Relaxed structures from a DFT study of an O vacancy near the interface of amorphous La2O3 on amorphous HfO2

They can include metastable forms and reference structures, such as a clean host or a free molecule. Learned potentials proposed many of the starting structures, and made any amorphous part.

A reaction's end (H2Hf40La36O133, charge +2), relaxed in HSE06:
211
Lattice="11 0 0 0 11 0 0 0 24.8596" pbc="T T T"
La 1.98 9.278 0.055
O 4.441 6.201 0.296
Hf 9.646 7.179 0.287
O 8.27 2.232 0.355
La 1.115 4.798 0.431
O 0.537 7.549 0.79
La 7.594 10.57 0.879
O 0.748 10.917 0.886
La 4.481 1.962 1.119
La 7.596 4.425 1.381
O 8.83 8.55 1.433
O 0.301 2.984 1.547
O 5.914 8.654 1.53
O 9.582 5.614 1.58
O 2.881 8.643 2.035
O 6.093 0.607 2.32
O 4.322 3.706 2.55
La 4.037 5.956 2.75
O 1.564 5.647 2.878
La 0.866 0.774 2.994
O 6.442 5.853 2.982
O 3.333 0.84 3.212
La 0.854 7.896 3.194
La 4.603 9.787 3.201
O 9.565 0.218 3.445
La 7.78 7.776 3.399
O 8.165 3.545 3.474
La 10.642 4.192 3.596
La 7.669 1.302 4.005
O 9.844 7.766 4.417
O 1.141 9.931 4.438
O 1.119 2.595 4.532
La 3.573 2.748 4.609
O 6.69 9.428 4.563
La 6.56 4.639 4.995
O 4.182 5.088 5.005
O 3.956 8.299 5.027
O 5.916 2.395 5.43
La 9.958 10.029 5.63
O 10.195 4.33 5.833
O 7.375 6.619 5.803
O 8.604 0.879 6.166
La 2.721 10.362 6.198
La 5.796 8.3 6.484
La 2.81 6.378 6.594
La 9.68 6.474 6.599
O 0.791 7.446 6.559
O 2.915 1.849 6.772
La 0.584 2.611 6.884
O 0.662 10.723 7.138
O 5.129 10.434 7.202
La 6.701 1.129 7.364
O 9.208 8.749 7.628
O 1.782 4.462 7.748
O 3.151 8.566 7.828
O 4.484 5.555 8.084
La 3.927 3.297 8.437
La 0.692 8.784 8.503
O 6.44 2.999 8.708
O 9.649 5.842 8.907
O 5.975 8.037 9.172
O 0.459 2.28 9.324
La 4.38 9.883 9.422
O 7.488 0.162 9.504
La 7.684 4.831 9.606
La 8.118 8.899 9.642
O 4.344 1.207 9.873
La 0.647 4.889 9.896
O 1.803 6.986 10.014
O 2.113 10.221 9.993
La 4.12 6.545 10.072
La 9.717 0.947 10.203
O 10.289 9.58 10.369
O 2.814 3.772 10.502
O 8.881 3.221 10.598
La 2.07 1.33 10.751
La 6.327 1.915 10.992
O 5.772 4.25 11.124
O 3.946 8.531 11.621
La 1.321 8.762 11.724
O 7.89 5.813 11.822
O 8.333 1.127 12.173
O 0.035 1.391 12.246
O 7.662 9.464 12.319
O 0.91 4.655 12.435
O 4.293 5.842 12.444
O 10.771 7.091 12.355
H 3.701 1.607 12.496
H 5.909 10.335 12.683
La 3.044 3.876 12.841
Hf 6.297 5.141 12.843
La 9.53 3.241 12.863
O 5.759 0.206 13.094
La 8.653 7.599 13.098
O 2.009 10.772 13.132
O 7.068 3.232 13.291
Hf 4.163 7.646 13.389
O 2.156 7.518 13.619
Hf 8.084 10.9 13.629
O 6.187 7.175 13.67
Hf 0.698 6.166 13.831
Hf 3.762 0.256 14.062
Hf 0.385 0.619 14.14
O 9.853 9.898 14.122
O 4.317 9.375 14.492
O 9.572 1.548 14.577
O 1.386 2.293 14.589
O 5.254 4.457 14.567
O 10.55 4.55 14.723
O 7.873 5.835 14.85
O 4.365 1.942 14.901
O 2.349 5.048 14.887
O 10.27 7.238 15.024
Hf 6.313 2.629 15.054
O 7.612 8.98 15.405
O 7.331 0.8 15.474
O 4.427 7.045 15.521
Hf 6.539 7.119 15.752
O 2.657 10.886 15.87
Hf 1.094 3.706 15.961
O 8.027 3.377 16.081
Hf 9.666 8.924 16.068
O 10.966 0.075 16.19
Hf 4.089 4.939 16.153
Hf 9.376 5.457 16.16
O 5.041 0.007 16.465
Hf 3.901 9.07 16.477
Hf 9.254 1.482 16.678
O 2.91 3.397 16.784
O 5.415 3.072 16.905
O 0.383 5.657 16.88
O 8.651 7.216 17.033
Hf 6.769 10.281 16.998
Hf 3.762 1.538 17.199
O 10.654 2.912 17.154
O 5.909 5.598 17.238
O 2.163 8.383 17.225
O 5.744 8.468 17.206
O 8.763 10.485 17.347
Hf 1.397 10.382 17.557
O 3.325 6.055 17.662
O 10.783 9 17.731
Hf 7.077 3.72 17.927
O 1.84 1.408 18.029
O 8.734 4.915 18.064
O 7.821 1.843 18.157
O 3.441 10.343 18.245
Hf 1.405 6.581 18.319
O 6.205 10.333 18.949
O 10.046 1.083 19.045
O 1.418 4.501 18.995
Hf 4.806 6.251 19.01
O 4.582 1.701 19.128
Hf 0.556 2.641 19.183
Hf 8.859 6.554 19.209
O 8.436 8.535 19.196
Hf 9.805 10.045 19.314
O 10.835 6.975 19.627
O 0.874 10.383 19.56
O 6.817 6.522 19.654
O 7.01 3.425 19.894
O 4.421 4.542 19.851
Hf 4.433 10.804 19.942
O 2.705 6.636 20.086
O 4.751 7.966 20.07
Hf 6.65 8.653 20.136
O 9.929 3.299 20.31
Hf 8.414 1.875 20.36
Hf 5.22 2.847 20.825
Hf 2.41 4.683 20.847
O 8.452 10.786 20.767
O 1.691 2.625 20.856
O 3.112 9.664 21.111
O 10.318 9.147 21.211
O 9.048 5.891 21.267
O 5.709 9.984 21.38
O 0.616 5.226 21.479
Hf 1.196 9.981 21.465
O 4.099 1.077 21.641
O 6.676 1.682 21.653
Hf 3.586 7.677 21.843
O 7.548 7.979 21.775
Hf 10.806 7.047 21.925
O 3.693 3.506 22.07
Hf 10.108 4.057 22.278
O 6.079 4.261 22.286
O 9.064 2.218 22.39
O 1.518 8.158 22.412
Hf 7.325 5.969 22.465
Hf 8.55 9.604 22.523
O 2.978 5.868 22.573
O 1.096 0.443 22.72
O 5.359 6.723 22.677
Hf 2.441 2.053 22.879
Hf 5.003 10.766 23.109
O 9.68 8.115 23.325
O 0.623 3.142 23.382
O 8.374 4.426 23.392
Hf 7.253 2.597 23.479
Hf 4.473 4.793 23.632
O 10.601 5.791 23.637
O 4.11 8.873 23.619
O 6.701 9.479 23.797
O 9.084 10.763 23.957
O 3.386 0.63 24.127
O 6.068 1.007 24.224
O 7.411 6.66 24.413
O 3.055 3.466 24.466
La 10.465 1.472 24.611
Hf 5.687 7.792 24.617
O 5.863 3.659 24.736

A reaction's end (H2Hf40La36O133, charge +2), relaxed in HSE06:
211
Lattice="11 0 0 0 11 0 0 0 24.8596" pbc="T T T"
La 1.997 9.185 0.097
La 1.196 4.673 0.275
O 4.448 6.164 0.297
Hf 9.676 7.13 0.334
O 8.301 2.188 0.362
O 0.595 7.395 0.837
La 7.596 10.536 0.889
O 0.733 10.834 0.898
La 4.407 1.946 1.075
O 0.326 3.023 1.505
La 7.622 4.37 1.455
O 8.885 8.518 1.473
O 5.926 8.601 1.561
O 9.539 5.635 1.708
O 2.9 8.552 2.069
O 6.037 0.607 2.267
O 3.752 3.788 2.373
La 4.032 5.973 2.797
La 0.774 0.8 2.98
O 3.266 0.817 3.15
O 6.373 5.736 3.051
La 0.749 7.997 3.25
La 4.572 9.787 3.206
La 7.71 7.716 3.425
O 9.523 0.177 3.475
O 8.181 3.514 3.541
La 10.643 4.294 3.676
O 1.594 5.954 3.779
La 7.6 1.285 3.979
La 3.484 2.758 4.503
O 9.74 7.848 4.504
O 6.58 9.381 4.526
O 1.085 10.004 4.484
O 1.002 2.599 4.55
O 4.251 4.939 5.054
O 3.853 8.333 5.099
La 6.581 4.565 5.235
O 5.804 2.284 5.266
La 9.885 10.078 5.672
O 7.308 6.684 5.843
O 10.106 4.404 5.867
O 8.452 0.898 6.182
La 2.58 6.489 6.246
La 2.657 10.509 6.208
La 5.702 8.319 6.536
O 0.653 7.636 6.642
La 9.593 6.565 6.657
O 2.838 2.004 6.751
La 0.496 2.677 6.907
O 5.087 10.575 7.221
O 0.571 10.915 7.171
La 6.61 1.312 7.375
O 1.704 4.588 7.694
O 9.114 8.808 7.709
O 4.272 5.982 7.846
O 6.42 3.629 7.881
O 3.026 8.893 7.896
La 3.891 3.665 8.072
La 0.65 8.945 8.547
O 9.629 5.779 8.96
O 5.847 8.205 9.142
O 0.303 2.456 9.396
La 4.327 10.077 9.395
O 7.368 0.248 9.581
La 7.652 4.759 9.559
O 4.496 1.584 9.713
La 8.009 8.977 9.697
La 0.681 5.045 9.871
La 4.054 6.746 9.956
O 1.773 7.151 10.01
O 2.082 10.461 10.065
La 9.656 0.931 10.22
H 4.178 2.398 10.165
O 2.946 3.75 10.359
O 10.228 9.609 10.422
O 8.503 2.975 10.588
La 1.899 1.536 10.802
O 5.825 4.112 11.167
La 6.455 1.836 11.355
O 3.927 8.624 11.571
O 7.982 5.729 11.827
La 1.364 8.865 11.766
O 0.018 1.436 12.227
O 8.43 0.987 12.335
O 4.399 5.92 12.321
O 10.865 7.101 12.332
O 7.563 9.336 12.269
H 3.829 1.601 12.382
O 1.055 4.689 12.374
La 3.197 3.948 12.793
Hf 6.36 5.127 12.848
La 9.539 3.234 12.92
La 8.74 7.537 13.065
O 2.047 10.837 13.145
O 7.176 3.244 13.346
Hf 4.266 7.708 13.327
O 5.936 0.719 13.536
O 2.261 7.542 13.595
Hf 7.864 10.691 13.648
O 6.259 7.15 13.65
Hf 0.802 6.181 13.809
Hf 3.821 0.323 14.07
Hf 0.362 0.626 14.142
O 9.819 9.945 14.107
O 4.443 9.436 14.437
O 1.488 2.262 14.54
O 5.233 4.38 14.47
O 9.802 1.776 14.704
O 10.614 4.59 14.663
O 2.414 5.026 14.846
O 7.935 5.823 14.826
O 4.2 2.023 14.986
Hf 6.29 2.39 14.973
O 10.345 7.267 14.993
O 7.649 8.992 15.359
O 4.492 7.064 15.47
O 7.555 0.75 15.585
Hf 6.597 7.117 15.738
Hf 1.133 3.661 15.882
O 2.75 10.85 15.88
Hf 9.739 8.963 16.043
O 8.033 3.29 16.071
Hf 4.141 4.884 16.122
Hf 9.447 5.486 16.143
O 0.025 10.959 16.153
O 5.157 0.09 16.438
Hf 3.97 9.073 16.426
Hf 9.303 1.476 16.712
O 2.897 3.427 16.837
O 0.438 5.662 16.847
O 5.435 3.03 16.851
O 8.689 7.224 17.003
Hf 6.84 10.292 17.041
Hf 3.78 1.546 17.176
O 10.73 2.933 17.16
O 5.947 5.574 17.191
O 2.249 8.366 17.184
O 5.802 8.479 17.183
O 8.837 10.423 17.394
O 3.372 6.037 17.624
Hf 1.466 10.326 17.555
O 10.86 8.941 17.728
Hf 7.104 3.683 17.847
O 1.872 1.36 18.018
O 8.764 4.907 18.014
O 7.846 1.798 18.182
O 3.524 10.309 18.23
Hf 1.448 6.56 18.3
O 10.107 1.057 18.995
O 1.444 4.512 19.004
Hf 4.842 6.242 18.978
O 6.259 10.313 18.975
O 4.62 1.684 19.128
Hf 0.6 2.632 19.144
Hf 8.896 6.518 19.197
O 8.49 8.499 19.221
Hf 9.861 10.01 19.305
O 6.855 6.516 19.618
O 10.87 6.935 19.629
O 0.929 10.331 19.562
O 4.467 4.541 19.827
O 7.05 3.426 19.852
Hf 4.48 10.785 19.939
O 2.748 6.624 20.078
O 4.798 7.938 20.08
Hf 6.696 8.62 20.146
Hf 8.441 1.855 20.332
O 9.966 3.263 20.295
O 1.74 2.606 20.828
Hf 5.279 2.841 20.786
Hf 2.45 4.668 20.829
O 8.526 10.767 20.77
O 3.163 9.639 21.13
O 10.359 9.103 21.229
O 9.076 5.854 21.271
O 5.756 9.96 21.391
O 0.658 5.199 21.499
Hf 1.239 9.937 21.469
O 4.139 1.05 21.644
O 6.728 1.681 21.626
Hf 3.625 7.643 21.844
O 7.584 7.946 21.795
Hf 10.837 7.013 21.932
O 3.75 3.494 22.024
Hf 10.121 4.026 22.257
O 6.133 4.233 22.307
O 9.098 2.193 22.398
O 1.556 8.116 22.42
Hf 7.372 5.942 22.5
Hf 8.6 9.565 22.524
O 3.011 5.837 22.581
O 1.114 0.423 22.692
O 5.399 6.681 22.693
Hf 2.499 2.005 22.806
Hf 5.023 10.713 23.116
O 0.65 3.112 23.359
O 8.411 4.393 23.409
O 9.726 8.082 23.362
Hf 7.281 2.569 23.487
Hf 4.525 4.766 23.615
O 10.618 5.74 23.649
O 4.127 8.823 23.639
O 6.713 9.438 23.823
O 9.088 10.731 23.967
O 3.397 0.585 24.123
O 6.08 0.985 24.198
O 3.086 3.388 24.367
O 7.444 6.628 24.448
La 10.492 1.421 24.571
Hf 5.704 7.747 24.642
O 5.875 3.63 24.778
